Simulation summary

According to G₀W₀@r2SCAN, 6H-SiC [P63mc] has a G₀W₀ valence-band complexity factor of 2.2, a single-shot GW effective mass of holes in the lightest direction of 1.16 m_e, a G0W0 hole effective mass along the heaviest direction of 1.22 m_e, an assured N_v*K* for holes from single-shot GW of 2.2 and an assured hole density-of-states effective mass (G0W0) of 2.02 m_e.